amorphous InGaZnO4 with 6.9 OH per nm², surface O atom (bonded to 2 H and 2 Zn; donating an H bond to F, donating an H bond to O; 0.1 Å below the adsorbate-free surface's top heavy atom) beside reacted MoF6 (turned into F6MoO (with O from the slab, on In and Zn)), coverage 0.86 per nm²
functional: PBEsol ΔSCF on r²SCAN+rVV10 geometries
remark: its lab check passed, but had no case like this; one small patch, and a learned potential made the glass; the surface is metastable, as it has a lower form; other products may be lower
O 1s BE (vs. E$_{vac}$ of the adsorbate-free surface, one-point calibration to experiment): 538.41 eV
O 1s BE shift from the substrate signal: 3.76 eV

hydroxylated α-cristobalite SiO$_2$(101) (single silanols, 4.9 OH/nm²), surface O atom (bonded to Si, and to Ga of the adsorbate; 0.3 Å below the adsorbate-free surface's top heavy atom) beside the adsorbed product of the step O-GaMe2* + H2O → O-GaMe(OH)* + CH4 (earlier: GaMe3 binds at O-H and loses Me as CH4), coverage = 0.61/nm2
functional: r²SCAN ΔSCF on r²SCAN+rVV10 geometries
remark: its lab check passed, but had no case like this; the product may have lower forms
O 1s BE (vs. E$_{vac}$ of the adsorbate-free surface, one-point calibration to experiment): 536.70 eV
O 1s BE shift from the substrate signal: -1.27 eV
O 1s initial-state shift vs. the substrate line: -0.94 eV
final-state (screening) contribution to the O 1s binding energy shift from the substrate line: -0.33 eV

hydroxylated α-Al2O3(0001), with 15.3 bridging OH per nm², surface O atom (bonded to H and 2 Al, and to Hf of the adsorbate; donating an H bond to O; 0.1 Å above the adsorbate-free surface's top heavy atom; one of 2 alike) beside the adsorbed product of the step O-H* + Hf(OtBu)4 → O-Hf(OtBu)3* + tBuOH, coverage 0.73 per nm²
functional: r²SCAN ΔSCF on r²SCAN+rVV10 geometries
remark: its lab check passed, but had no case like this; the product may have lower forms
O 1s BE (vs. E$_{vac}$ of the adsorbate-free surface, one-point calibration to experiment): 535.82 eV
O 1s BE shift from the substrate signal: 1.58 eV
O 1s initial-state shift vs. the substrate line: 1.14 eV
final-state (screening) contribution to the O 1s binding energy shift from the substrate line: 0.44 eV

hydroxylated monoclinic ($\bar{1}$11) HfO$_2$ with surface densities of 2.3 × 10¹⁴ cm⁻² terminal OH, 2.3 × 10¹⁴ cm⁻² bridging OH and 2.3 × 10¹⁴ cm⁻² H$_2$O, surface O atom (bonded to H and Hf; accepting 2 H bonds from O; 0.3 Å below the surface's top heavy atom; one of 3 alike)
functional: r²SCAN ΔSCF on r²SCAN+rVV10 geometries
remark: its lab check passed, but had no case like this
O 1s binding energy (referenced to the vacuum level, calibrated to one measured line): 535.97 eV
O 1s BE shift from the substrate signal: 1.23 eV
O 1s initial-state shift vs. the substrate line: 0.13 eV
final-state (screening) contribution to the O 1s binding energy shift from the substrate line: 1.10 eV

bare Ir(111), O atom (bonded to C; O-C 1.17 Å; one of 3 alike) of intact adsorbed Mo(CO)6, coverage 0.98 per nm²
functional: RPBE ΔSCF on r²SCAN+rVV10 geometries
remark: its lab check passed, but had no case like this; at best metastable, as a reacted form is lower
O 1s binding energy (referenced to the Fermi level, calibrated to one measured line): 531.12 eV

clean Co(0001), O atom (bonded to H and C; donating an H bond to O) of intact adsorbed acetylacetone (enol), coverage = 1.19/nm2
functional: RPBE ΔSCF on r²SCAN+rVV10 geometries
remark: its lab check passed, but had no case like this
O 1s binding energy (referenced to the Fermi level, calibrated to one measured line): 532.26 eV

amorphous Si$_3$N$_4$ bearing 4.3 NH$_2$ groups and 4.3 NH groups per square nanometer, O atom (in C9H10O2Ru; bonded to C, and to Si of the surface) of reacted RuCpEt(CO)2 (inserted into a surface Si-N bond), coverage = 0.86/nm2
functional: r²SCAN ΔSCF on r²SCAN+rVV10 geometries
remark: its lab check passed, but had no case like this; one small patch, and a learned potential made the glass; the surface is metastable, as it has a lower form; other products may be lower
O 1s BE (vs. E$_{vac}$ of the adsorbate-free surface, one-point calibration to experiment): 536.00 eV

hydroxylated monoclinic ZrO2(-111), with 4.5 bridging OH per nm², O atom (bonded to C, and to Zr of the surface; accepting an H bond from O) of intact adsorbed HCOOH, coverage 0.75 per nm²
functional: PBEsol ΔSCF on r²SCAN+rVV10 geometries
remark: its lab check passed, but had no case like this; at best metastable, as a reacted form is lower; a bond of the surface opens
O 1s BE (vs. E$_{vac}$ of the adsorbate-free surface, one-point calibration to experiment): 535.86 eV
O 1s BE shift from the substrate signal: 1.03 eV